First-principles data

trigonal TiMoTaO6 [P-31c] was studied in r2SCAN, where its max. atomic spin moment ms equals 2.412 μB. rhombohedral RbAuF6 [R-3] was studied in GW (G₀W₀@r2SCAN), where its calculated energy band gap equals 6.68 eV. wolframite-type indium vanadate was studied in LDA, where its calculated direct gap Eg,dir equals 1.648 eV. Within LDA, tetragonal Ta2MnIn [P4/mmm] (with the lattice vectors of Hf2MnIn) is found to have a density of electronic states g(E) within roughly 0.2 eV on either side of the Fermi level of 1.445 states/eV per atom and a mean Fermi speed of 2.201 10⁵ m/s. Within HSE06, LiNaPb2Cl6 [R3] (R3 order with 25% unlike pairs) is found to have a relative energy vs. the R3 ordering with 100% heteroatomic pairs of 15.47 meV/atom. Within PBEsol, orthorhombic PdCo2PtGe2 [Amm2] (pressurized to 4.5 GPa) is found to have a cell volume per atom of 13.1 Å³/atom. Within LDA, rhombohedral Zr2GaB [R-3m] is found to have a density of electronic states g(E) within roughly 0.2 eV on either side of the Fermi level of 0.496 states/eV per atom and a mean Fermi speed of 4.398 10⁵ m/s. orthorhombic Lu2S2Te [Immm] (with the lattice vectors of In2S2Te) was studied in r2SCAN, where its ⟨dNN⟩ equals 2.700 Å and its mean Lu-site bond distance (CN = 6) equals 2.769 Å. monoclinic BaPbTiSe4 [P21/m] was studied in LAK (remark: doubtful: it includes the strain energy of another functional's geometry), where its formation energy from the elements equals -1.38 eV per atom. Within vdW-DF-C09, SnZnSSe [P63mc] (remark: doubtful) is found to have a directional harmonic mean hole mass ⟨1/mh*⟩⁻¹ of 0.495 m0. trigonal Nb5TiC3N3 [P3m1] was studied in PET-OMat-S (machine-learned potential) (remark: without LO-TO splitting), where its highest optical phonon frequency at Γ equals 656 1/cm. Within SevenNet-l3i5 (machine-learned potential), D019 Ti3In (-1% uniaxial deformation along [1-100]) is found to have a cell volume per atom of 18.1 Å³/atom. Within vdW-DF, monoclinic Cs2NiTe2 [C2/m] (remark: doubtful: it includes the strain energy of another functional's geometry) is found to have a formation energy from the elements of -0.67 eV per atom. Within rVV10, orthorhombic GeH3BrClF [Pnma] (remark: without LO-TO splitting) is found to have a highest optical phonon frequency at Γ of 2160 1/cm. hexagonal chromium titanium aluminum carbide [P63/mmc] (pressurized to 20 GPa) was studied in HSE06, where its net magnetization equals 0.54 Bohr magnetons per atom. trigonal VHf2Pt2S10 [P-3m1] was studied in LDA, where its net magnetization equals 0.07 Bohr magnetons per atom. Within r2SCAN, hexagonal LiICl2 [P63/mmc] (pressurized to 0.5 GPa) is found to have a cell volume per atom of 26.4 Å³/atom. Ca2LiGa3Al4 [P-4m2] was studied in r2SCAN+rVV10, where its formation energy from the elements equals -0.36 eV per atom. Within GFN1-xTB (tight binding), MoW3Se7Te [P3m1] is found to have a cell volume per atom of 18.9 Å³/atom. triclinic CuGaCl3Br [P1] was studied in r2SCAN, where its cell volume per atom equals 26.3 Å³/atom. Within evGW0@r2SCAN, CaZrN2 [R-3m] is found to have a calculated energy band gap of 1.26 eV. monoclinic C14H24Si2 [C2/m] was studied in PBEsol0, where its calculated energy band gap equals 6.45 eV. hexagonal ordered NaSe0.5S0.5 [P63mc] (under biaxial strain of -0.8% in the (10-10) plane) was studied in LDA (remark: doubtful), where its directional harmonic mean hole mass ⟨1/mh*⟩⁻¹ equals 0.576 m0. Within vdW-DF3-opt1, La2Pt [R-3m] is found to have a formation energy from the elements of -0.73 eV per atom. Al8N4AsP3 [Cm] was studied in OFR2, where its cell volume per atom equals 14.8 Å³/atom. Within DD-RSH-CAM, C6Cl4Se6Ru2 [C2/m] (at 2 GPa) is found to have a calculated direct gap Eg,dir of 2.757 eV. Within PBEsol+DMFT, orthorhombic FeZn5 [Cmmm] (with the lattice vectors of FeNi5) is found to have a largest paramagnetic-state d-shell local moment at long times of 0.938 μB, a max. instantaneous d moment of 1.736 μB and an effective mass enhancement of 2.596. Within OFR2, orthorhombic Al2B5N4P3 [Imm2] is found to have a formation energy from the elements of -0.41 eV per atom. Within SOGGA, monoclinic Ti4Mo3 [Cm] is found to have a density of electronic states g(E) within roughly 0.2 eV on either side of the Fermi level of 1.197 states/eV per atom. Within rev-vdW-DF2, TeAsBr [P3m1] (remark: without LO-TO splitting) is found to have a highest optical phonon frequency at Γ of 228 1/cm. Within AM05, cubic CuCr5Se8 [F-43m] is found to have a density of electronic states g(E) within roughly 0.4 eV on either side of the Fermi level of 0.312 states/eV per atom, a spin polarization around the Fermi energy of 90.74 % and a max. atomic spin moment ms of 3.289 μB. orthorhombic Zr2TiPd2Si3 [Cmc21] (with the lattice vectors of Zr2TiCo2Si3) was studied in r2SCAN, where its density of electronic states g(E) within roughly 0.4 eV on either side of the Fermi level equals 0.418 states/eV per atom.